r2SCAN meta-GGA gives Hf7AsO16 (P1) a rigidity modulus of 89 GPa and a Young's modulus of 227 GPa.
r2SCAN meta-GGA predicts that B6Ca2Co20Cu (No. 225) has a rigidity modulus of 70 GPa and a Young's modulus of 186 GPa.
r2SCAN meta-GGA gives Ru3V (No. 164) a rigidity modulus of 106 GPa and a Young's modulus of 284 GPa.
r2SCAN+rVV10 gives Mg27Te23S4 (F-43m) a rigidity modulus of 14 GPa and a Young's modulus of 37 GPa.